{"formula": "alpha-quartz O2Si", "sg": "P3221, No. 154", "case": "V_Si-As_Si associate, in the q = -3 charge state", "xc": "r2SCAN meta-GGA", "remark": "such values missed their lab check; an unsure alignment", "O 1s EB(defective) − EB(pristine) in the initial-state picture for an atom 5.5 Å from the defect centre [eV]": -1.03, "O 1s EB(defective) − EB(pristine) in the initial-state picture for an atom 5.9 Å from the defect centre [eV]": -3.29}
{"formula": "monoclinic HfO2", "sg": "P21/c, No. 14", "case": "point defect Ti_Hf, in the q = 0 charge state", "xc": "r2SCAN meta-GGA", "remark": "such values missed their lab check", "O 1s EB(defective) − EB(pristine) in the initial-state picture for an atom 3.7 Å from the defect centre [eV]": -0.06, "O 1s EB(defective) − EB(pristine) in the initial-state picture for an atom 4.4 Å from the defect centre [eV]": 0.10}